First-principles data

| Compound | Symmetry | System | Theory | Remark | Result |
|---|---|---|---|---|---|
| CW | P-6m2 | Cl trapped at a vacancy of W, Cl next to 5 W and 5 C, host C displaced off the lattice sites, including the vacancy's formation, Cl taken from HCl with release of H2, removed W referred to the pure element | PBEsol on rescaled r²SCAN geometries | not checked against measurements | E<sub>sol</sub> (no ZPE) 9.17 eV; solution energy with zero-point vibrational energy (ZPVE) evaluated at the r2SCAN level 9.19 eV |
| an extra Ga atom in amorphous W2C | - | relaxed from the largest voids, mean over sites | RPBE on r²SCAN geometries | not checked against measurements; a learned potential made the glass; an estimate, as the glass settled further at some sites | insertion energy relative to bulk Ga 1.13 eV |
| B<sub>2</sub>Nb | P6/mmm | germanium in an interstitial position (Ge<sub>i</sub>) | PBEsol on r²SCAN geometries | not checked against measurements; it pushes an atom of B off its site | heat of solution of Ge from bulk germanium 9.37 eV |
| a-GeS<sub>2</sub> | - | one CO2 molecule, at one cell's lowest site, centred 1.25 Å from the nearest atom of the undisturbed glass, closest contact O to S 3.12 Å | r²SCAN on r²SCAN+rVV10 geometries | not checked against measurements; a learned potential made the glass; a structure isn't fully relaxed | solution energy (relative to the free gas, negative if bound) -0.03 eV |
| extra Fe atom in fluorosilicate glass (SiOF) with 7% F | - | charge +2, Fermi level at mid-gap, mean over cells' lowest sites | DFT (r2SCAN) | not checked against measurements; the glass is a bond-switching model | insertion energy relative to bulk Fe 3.77 eV; formation energy with μ_Fe set to the energy of an isolated Fe atom -0.85 eV |
| CoSi<sub>2</sub> | Fm-3m | gallium-for-cobalt substitution (Ga<sub>Co</sub>), rich limits set by the pure elements or spontaneous vacancies, ignoring other compounds | optB86b-vdW on r²SCAN geometries | not checked against measurements | defect formation energy of dissolved Ga, Co-rich chemical potentials, bulk Ga reference 2.32 eV; defect formation energy of dissolved Ga, Si-rich chemical potentials, bulk Ga reference 0.98 eV |
| Nb atom inserted into amorphous W<sub>64</sub>B<sub>20</sub>N<sub>16</sub> | - | relaxed from the largest voids, mean over sites | RPBE on r²SCAN geometries | not checked against measurements; a learned potential made the glass | insertion energy relative to bulk Nb -0.06 eV |
| amorphous Zr2Al2O7 | - | one triplet O2 molecule, at one cell's lowest site, centred 1.73 Å from the nearest atom of the undisturbed glass, closest contact O to O 2.46 Å | r²SCAN+rVV10 | not checked against measurements; a learned potential made the glass; bonds of the glass change; the search can miss sites where the gas takes an electron or reacts | solution energy (relative to the free gas, negative if bound) 0.58 eV; ZPE correction to the solution energy 0.05 eV |
| an extra Rh atom in amorphous Ta2O5 | - | charge +1, Fermi level at mid-gap, mean over cells' lowest sites | HSE06 on r²SCAN geometries | not checked against measurements; a learned potential made the glass | formation energy with μ_Rh set to the energy of an isolated Rh atom -3.49 eV |
| Al<sub>2</sub>Pt | Fm-3m | titanium-for-aluminum substitution (Ti<sub>Al</sub>), rich limits set by the pure elements or spontaneous vacancies, ignoring other compounds | RPBE on r²SCAN geometries | not checked against measurements | defect formation energy of dissolved Ti, Pt-rich chemical potentials, bulk Ti reference -0.86 eV; defect formation energy of dissolved Ti, Al-rich chemical potentials, bulk Ti reference 0.46 eV |
| IrSi | Pnma | K on Ir's site | optB86b-vdW on r²SCAN geometries | not checked against measurements | heat of solution of potassium (references: bulk K and bulk Ir) 4.91 eV |
| RhAl | Pm-3m | Bi on Rh's site | RPBE on r²SCAN geometries | not checked against measurements; may not be converged with the cell's size | heat of solution of bismuth (references: bulk Bi and bulk Rh) 6.15 eV |
| AlMo<sub>3</sub> | Pm-3n | scandium-for-aluminum substitution (Sc<sub>Al</sub>) | RPBE on r²SCAN geometries | not checked against measurements | heat of solution of scandium (references: bulk Sc and bulk Al) 1.75 eV |
| N<sub>5</sub>Ta<sub>4</sub> | I4/m | hafnium-for-tantalum substitution (Hf<sub>Ta</sub>), rich limits set by the pure elements or spontaneous vacancies, ignoring other compounds | RPBE on r²SCAN geometries | not checked against measurements | defect formation energy of dissolved Hf, Ta-rich chemical potentials, bulk Hf reference -1.25 eV; defect formation energy of dissolved Hf, N-rich chemical potentials, bulk Hf reference -3.02 eV |
| NiSi | Pnma | scandium-for-silicon substitution (Sc<sub>Si</sub>), rich limits set by the pure elements or spontaneous vacancies, ignoring other compounds | RPBE on r²SCAN geometries | not checked against measurements | defect formation energy of dissolved Sc, Ni-rich chemical potentials, bulk Sc reference -0.79 eV; defect formation energy of dissolved Sc, Si-rich chemical potentials, bulk Sc reference 0.14 eV |
| WN | Pm-3m | Pt on N's site | RPBE on r²SCAN geometries | not checked against measurements | solution energy of Pt relative to bulk Pt and N<sub>2</sub> 3.66 eV |
| MoP | P-6m2 | interstitial F, most stable site, F next to 3 Mo and 6 P, F taken from HF with release of H2 | r²SCAN+rVV10 on rescaled r²SCAN geometries | not checked against measurements | E<sub>sol</sub> (no ZPE) 3.35 eV; solution energy with zero-point vibrational energy (ZPVE) evaluated at the r2SCAN level 3.31 eV |
| Au | Fm-3m | antimony on a lattice site (Sb<sub>Au</sub>) | optB86b-vdW on r²SCAN geometries | not checked against measurements | heat of solution of Sb from bulk antimony 0.34 eV |
| NTi | Fm-3m | tin-for-titanium substitution (Sn<sub>Ti</sub>) | RPBE on r²SCAN geometries | not checked against measurements | heat of solution of tin (references: bulk Sn and bulk Ti) 6.61 eV |
| an extra Ni atom in amorphous Al3O3N | - | charge +1, Fermi level at mid-gap, mean over cells' lowest sites | DFT (r2SCAN) | not checked against measurements; a learned potential made the glass; the glass settled further in some cells | insertion energy relative to bulk Ni 1.85 eV; formation energy with μ_Ni set to the energy of an isolated Ni atom -2.74 eV |
| Al<sub>2</sub>Au | Fm-3m | rhodium-for-aluminum substitution (Rh<sub>Al</sub>), rich limits set by the pure elements or spontaneous vacancies, ignoring other compounds | RPBE on r²SCAN geometries | not checked against measurements | defect formation energy of dissolved Rh, Au-rich chemical potentials, bulk Rh reference 0.25 eV; defect formation energy of dissolved Rh, Al-rich chemical potentials, bulk Rh reference 0.88 eV |
| AlCV<sub>2</sub> | P6<sub>3</sub>/mmc | nitrogen in an interstitial position (N<sub>i</sub>), most stable site, N next to 3 Al and 2 V, N taken from NH3 with release of H2 | r²SCAN+rVV10 on rescaled r²SCAN geometries | not checked against measurements | E<sub>sol</sub> (no ZPE) 0.09 eV; solution energy with zero-point vibrational energy (ZPVE) evaluated at the r2SCAN level -0.32 eV |
| NTa | P-6m2 | iridium-for-nitrogen substitution (Ir<sub>N</sub>), rich limits set by the pure elements or spontaneous vacancies, ignoring other compounds | PBEsol on r²SCAN geometries | not checked against measurements | defect formation energy of dissolved Ir, Ta-rich chemical potentials, bulk Ir reference 7.85 eV; defect formation energy of dissolved Ir, N-rich chemical potentials, bulk Ir reference 10.52 eV |
| Co atom inserted into amorphous Zr<sub>2</sub>Al<sub>2</sub>O<sub>7</sub> | - | charge +3, Fermi level at mid-gap, mean over cells' lowest sites | DD-PBE0 on r²SCAN geometries | not checked against measurements; a learned potential made the glass | formation energy with μ_Co set to the energy of an isolated Co atom -2.27 eV |
| RhSi | Pnma | lanthanum-for-silicon substitution (La<sub>Si</sub>), rich limits set by the pure elements or spontaneous vacancies, ignoring other compounds | optB86b-vdW on r²SCAN geometries | not checked against measurements; may not be converged with the cell's size | defect formation energy of dissolved La, Rh-rich chemical potentials, bulk La reference 1.11 eV; defect formation energy of dissolved La, Si-rich chemical potentials, bulk La reference 2.68 eV |
| Re | P6<sub>3</sub>/mmc | O trapped at a vacancy, O next to 3 Re, including the vacancy's formation, O taken from H2O with release of H2 | r²SCAN+rVV10 on rescaled r²SCAN geometries | not checked against measurements | E<sub>sol</sub> (no ZPE) 3.63 eV; solution energy with zero-point vibrational energy (ZPVE) evaluated at the r2SCAN level 3.41 eV |
| RuSi | Pm-3m | niobium-for-ruthenium substitution (Nb<sub>Ru</sub>) | optB86b-vdW on r²SCAN geometries | not checked against measurements; may not be converged with the cell's size | heat of solution of niobium (references: bulk Nb and bulk Ru) 1.26 eV |
| Al<sub>3</sub>Ni<sub>2</sub> | P-3m1 | F trapped at a vacancy of Al, the lowest of the inequivalent Al sites, F next to 2 Al, one Ni atom moved from its own site to a site of Al, including the vacancy's formation, F taken from HF with release of H2, removed Al referred to the pure element | RPBE on rescaled r²SCAN geometries | not checked against measurements | E<sub>sol</sub> (no ZPE) 2.66 eV; solution energy with zero-point vibrational energy (ZPVE) evaluated at the r2SCAN level 2.60 eV |
| AlCTa<sub>2</sub> | P6<sub>3</sub>/mmc | platinum in an interstitial position (Pt<sub>i</sub>) | optB86b-vdW on r²SCAN geometries | not checked against measurements | heat of solution of Pt from bulk platinum -0.11 eV |
| amorphous MgSiO3 | - | one Ar atom, at one cell's lowest site, centred 2.3 Å from the nearest atom of the undisturbed glass, closest contact Ar to O 2.86 Å | r²SCAN+rVV10 | not checked against measurements; a learned potential made the glass; bonds of the glass change | solution energy (relative to the free gas, negative if bound) 0.18 eV; ZPE correction to the solution energy 0.02 eV |
| Ni<sub>2</sub>Si | Pnma | beryllium-for-silicon substitution (Be<sub>Si</sub>), rich limits set by the pure elements or spontaneous vacancies, ignoring other compounds | PBEsol on r²SCAN geometries | not checked against measurements | defect formation energy of dissolved Be, Ni-rich chemical potentials, bulk Be reference -1.32 eV; defect formation energy of dissolved Be, Si-rich chemical potentials, bulk Be reference 0.56 eV |
| interstitial Ca atom in hydrogenated amorphous silicon containing 10 at.% hydrogen | - | charge +1, Fermi level at mid-gap, mean over cells' lowest sites | DFT (r2SCAN) | not checked against measurements; a learned potential made the glass; the glass settled further in some cells; charge or spin leaves the guest in some cells | insertion energy relative to bulk Ca -1.33 eV; formation energy with μ_Ca set to the energy of an isolated Ca atom -3.44 eV |